Simulation summary

Crystal & System & Functional & Remark & Result \\
\hline
reaction Ru(CH2CHCHCH2)(PhEt)* → Ru(CH2CHCHCH2)* + PhEt* on Ru(0001) precovered with 7.5 H per nm² & 1.59 nm² cell, PhEt: ethylbenzene & optB88-vdW//rev-vdW-DF2 & the same calculation in rev-vdW-DF2 missed its lab check on clean surfaces' barriers & energy of the transition state relative to the gas-phase reactant -3.10 eV; energy of the transition state less that on the clean surface, both relative to the gas 0.05 eV \\
reaction MoH2Cp2* → MoHCp2* + H* on Mo(321) precovered with 6.6 CO per nm² & periodic surface cell of 1.67 square nanometres & optB88-vdW//rev-vdW-DF2 & the same calculation in rev-vdW-DF2 missed its lab check on clean surfaces' barriers & energy of the transition state relative to the gas-phase reactant -2.92 eV; energy of the transition state less that on the clean surface, both relative to the gas 1.23 eV \\
the reaction Co(acac)2* → Co(CH3C(O)CHC(CH2)O)(acac)* + H* on Co/Si-terminated CoSi(100) precovered with 2.6 N(CH3)2 per nm² & 1.56 nm² cell, acac: acetylacetonate & RPBE//rev-vdW-DF2 & - & energy of the transition state relative to the gas-phase reactant 3.18 eV; energy of the transition state less that on the clean surface, both relative to the gas 2.55 eV \\
surface dissociation step SiCl2I2* + * → SiCl2I* + I* on Si/Ti-terminated Ti5Si3(0001) & - & RPBE//rev-vdW-DF2 & the program warned about an electronic state; it probably has a faster way to split; a reactant or product has no intact minimum & energy of the transition state relative to the gas-phase reactant -1.27 eV \\
reaction SiH2Cl2* → SiH2Cl* + Cl* on Si-terminated PtSi(011) (axes b < a < c) precovered with 6.3 Cl per nm² & periodic surface cell of 1.58 square nanometres & rev-vdW-DF2 & this method missed its lab check on clean surfaces' barriers; the barrier may be too high, as the path starts above the reactants' lowest state; the surface itself rearranges; the layer rearranges into a higher form than its reference, and a lower one may exist & energy of the transition state relative to the gas-phase reactant 1.92 eV \\
the reaction Ir(hfac)(CO)2* → Ir(hfac)(CO)* + CO* on Ir(211) precovered with 4.4 Al per nm² & 1.82 nm² cell, hfac: hexafluoroacetylacetonate & r2SCAN+rVV10//rev-vdW-DF2 & the same calculation in rev-vdW-DF2 missed its lab check on clean surfaces' barriers & energy of the transition state relative to the gas-phase reactant -5.94 eV \\
surface dissociation step RuH2(PF3)4* + * → RuH(PF3)4* + H* on Al/Ru-terminated RuAl(110) & - & r2SCAN+rVV10//rev-vdW-DF2 & the same calculation in rev-vdW-DF2 missed its lab check; an earlier saddle may be higher; the slab's lower magnetic state isn't used; further bonds break past the saddle; the top lies below the separated reactants or products & energy of the transition state relative to the gas-phase reactant -1.55 eV \\
SiCl3F* dissociation to SiCl3* and F* on NiSi(010) with mixed Ni/Si termination (indexed with b < a < c) & - & RPBE//rev-vdW-DF2 & only an estimate, as no saddle converged & energy of the transition state relative to the gas-phase reactant 1.01 eV \\